Simulation summary

Within r²SCAN+rVV10 with HSE06 band edges, Cs$_{2}$P$_{3}$(111) deposited on InSe(0001) (P-6m2) is found to have a valence offset (film less substrate) of 1.13 eV and a conduction offset (film less substrate) of 1.42 eV.

Within r²SCAN+rVV10 with HSE06 band edges, Cs$_{2}$O(10-14) deposited on CaSc$_{2}$O$_{4}$(100) is found to have a valence offset (film less substrate) of 1.29 eV and a conduction offset (film less substrate) of -1.64 eV.

Within r²SCAN+rVV10 with HSE06 band edges, F-43m YNiSb(110) on Fmmm Cs2P3(111), fit 2 is found to have a valence offset (film less substrate) of 0.801 eV and a conduction offset (film less substrate) of -0.187 eV.

BaZnO$_{2}$(10-10) deposited on InGaO$_{3}$(0001) was studied in r²SCAN+rVV10 with HSE06 band edges, where its valence offset (film less substrate) equals 0.656 eV and its conduction offset (film less substrate) equals 1.34 eV.

BaCu$_{2}$Se$_{2}$(101) deposited on Bi$_{2}$GeTe$_{4}$(0001) was studied in r²SCAN+rVV10 with HSE06 band edges, where its valence offset (film less substrate) equals 0.426 eV and its conduction offset (film less substrate) equals 1.77 eV.

PtF$_{4}$(100) deposited on InSe(0001) (P6$_{3}$/mmc), fit 2 was studied in r²SCAN+rVV10 with HSE06 band edges, where its valence offset (film less substrate) equals -2.22 eV and its conduction offset (film less substrate) equals -0.0368 eV.

Within r²SCAN+rVV10 with HSE06 band edges, monoclinic HfO$_{2}$(111) deposited on KrF$_{2}$(101) is found to have a valence offset (film less substrate) of 0.766 eV and a conduction offset (film less substrate) of 1.79 eV.

Within r²SCAN+rVV10 with HSE06 band edges, BaZrN$_{2}$(001) deposited on CdTe(100) is found to have a valence offset (film less substrate) of 0.277 eV and a conduction offset (film less substrate) of 0.969 eV.

SiO$_{2}$(100) (P4$_{1}$2$_{1}$2) deposited on Ba$_{2}$BiSbO$_{6}$(11-20) was studied in r²SCAN+rVV10 with HSE06 band edges, where its valence offset (film less substrate) equals -2.84 eV and its conduction offset (film less substrate) equals 2.01 eV.

orthorhombic perovskite BaTiO$_{3}$(010) deposited on BaMg$_{2}$As$_{2}$(0001) was studied in r²SCAN+rVV10 with HSE06 band edges, where its valence offset (film less substrate) equals -3.29 eV and its conduction offset (film less substrate) equals -1.35 eV.

Within r²SCAN+rVV10 with HSE06 band edges, P-43m Cu3VSe4(100) on Fd-3m Si(110), fit 4 is found to have a valence offset (film less substrate) of -0.450 eV and a conduction offset (film less substrate) of 0.130 eV.

NdCuS$_{2}$(001) deposited on CdTe(110) was studied in r²SCAN+rVV10 with HSE06 band edges (remark: 4f levels left out), where its valence offset (film less substrate) equals -0.0654 eV and its conduction offset (film less substrate) equals 0.714 eV.

Within r²SCAN+rVV10 with HSE06 band edges, P63/mmc MoSe2(0001) on P-3m1 La2O3(0001) is found to have a valence offset (film less substrate) of 0.905 eV and a conduction offset (film less substrate) of -2.97 eV.

Within r²SCAN+rVV10 with HSE06 band edges, SrN$_{2}$O$_{6}$(110) deposited on Ge(110), fit 2 is found to have a valence offset (film less substrate) of -4.72 eV and a conduction offset (film less substrate) of 0.395 eV.

Within r²SCAN+rVV10 with HSE06 band edges, Gd$_{2}$Ti$_{2}$O$_{7}$(110) deposited on SiO$_{2}$(100) (I-42d) (remark: 4f levels left out) is found to have a valence offset (film less substrate) of 0.858 eV and a conduction offset (film less substrate) of -2.48 eV.

P42/mnm FeF2(001) on P-4m2 HgCdTe2(001) [zincblende (100)] was studied in r²SCAN+rVV10 with HSE06 band edges, where its valence offset (film less substrate) equals -0.666 eV and its conduction offset (film less substrate) equals 2.61 eV.

ScAlN$_{2}$(110) [wurtzite (10-10)] deposited on LaSF(001) was studied in r²SCAN+rVV10 with HSE06 band edges, where its valence offset (film less substrate) equals 0.342 eV and its conduction offset (film less substrate) equals 2.20 eV.

Within r²SCAN+rVV10 with HSE06 band edges, GdTaO$_{4}$(001) deposited on OsAs$_{2}$(010) (remark: 4f levels left out) is found to have a valence offset (film less substrate) of -3.03 eV and a conduction offset (film less substrate) of 1.32 eV.

R-3m NaRhO2(0001) on P-3m1 SnS2(0001) was studied in r²SCAN+rVV10 with HSE06 band edges, where its valence offset (film less substrate) equals 0.874 eV and its conduction offset (film less substrate) equals 1.84 eV.

Ar(100) deposited on LiCl(100) was studied in r²SCAN+rVV10 with HSE06 band edges, where its valence offset (film less substrate) equals -3.09 eV and its conduction offset (film less substrate) equals -0.570 eV.

Within r²SCAN+rVV10 with HSE06 band edges, ZnSe(110) deposited on Ag$_{2}$O(110) is found to have a valence offset (film less substrate) of 0.235 eV and a conduction offset (film less substrate) of 1.55 eV.

Within r²SCAN+rVV10 with HSE06 band edges, BaSiF$_{6}$(10-10) deposited on AgTcO$_{4}$(112) is found to have a valence offset (film less substrate) of -2.52 eV and a conduction offset (film less substrate) of 5.28 eV.

F-43m TiCoSb(110) on Pnma LaLuO3(100) was studied in r²SCAN+rVV10 with HSE06 band edges, where its valence offset (film less substrate) equals 3.08 eV and its conduction offset (film less substrate) equals -2.08 eV.

MnF$_{2}$(101) deposited on ZnF$_{2}$(101), fit 3 was studied in r²SCAN+rVV10 with HSE06 band edges, where its valence offset (film less substrate) equals 2.51 eV and its conduction offset (film less substrate) equals 1.18 eV.